Calculated properties

| crystal | symmetry | case | method | remark | charge transition level ε(+1/0) at the dislocation core, relative to the bulk VBM [eV] | charge transition level ε(+1/0) in the bulk, relative to the VBM [eV] | charge transition level ε(0/-1) in the bulk, relative to the VBM [eV] |
|---|---|---|---|---|---|---|---|
| SiC | P63mc | Nb on Si's site at the C core of the Frank partial of vacancy type, 4H polytype, Burgers vector 1/4[0001], line along ⟨11-20⟩, fault plane (0001), lowest core structure found, one defect per 12.3 Å of line | DFT-r2SCAN | not checked against measurements | 1.27 | 1.78 | 2.43 |